Computed values

| compound | symmetry | functional | average volume per atom [Å³/atom] |
|---|---|---|---|
| BeO6Ta2 | No. 136 | r2SCAN | 10.4 |